According to HSE06 hybrid DFT, Ta at an interstitial site in β-silicon nitride (charge 0, spin 1/2, about S6 symmetry) has a net unpaired spin on all nitrogen atoms combined of 0.22 electrons, a net unpaired spin on all silicon atoms combined of 0.02 electrons and a net unpaired spin on all tantalum atoms combined of 0.76 electrons.
At the r2SCAN meta-GGA level, an O atom (bonded to 2 In, 1 Ga and 1 Zn; 3.76 Å from the defect) at interstitial H (charge -1; as a hydroxyl; nearest metals Zn at 2.3 Å, Ga at 2.3 Å, In at 2.5 Å, Ga at 2.8 Å and In at 2.8 Å) in non-crystalline InGaZnO4 formed by cooling at 3 kelvin per picosecond (remark: not checked against measurements; a learned potential made the glass; it may ionize in a larger cell; metals trap two of the electrons, and in HSE06 such forms are almost never as stable as charge +1; without the cell's charged background, about 0.2 eV higher per unit of positive charge; with the core hole its sign may differ) shows an initial-state contribution to the O 1s binding energy shift from the average over O atoms in the defect-free film of -0.03 eV and an initial-state oxygen 1s core-electron binding energy minus that of the same atom without the defect of 0.00 eV.
At the harmonic transition-state theory on RPBE//rev-vdW-DF2 level, H2* → 2 H* on H-precovered Mo(110) (10.7 H/nm²) (1.12 nm² cell) (remark: it may split as it lands) shows a log10 of the rate constant of the forward reaction in s⁻¹ at 200 °C of 13.0, a log10 of the rate constant of the forward reaction in s⁻¹ at 300 °C of 13.0 and a log10 of the rate constant of the forward reaction in s⁻¹ at 400 °C of 13.0.
At the PBEsol (partly with r2SCAN force constants) + T-matrix level, interstitial Si in diamond-cubic Ge (Fd-3m) (charge +2) (remark: not checked against measurements; from a small supercell, whose images affect the defect strongly; the host's gap nearly or wholly closes in this functional) shows a resonant frequency of phonon–defect scattering of 3.6 THz.